Ca2Au2Al, (100) film, about 15 Å thick (on the ordered crystal's own axes), with Ag for the outermost Au | DFT (r2SCAN) | vacuum work function: 2.8 eV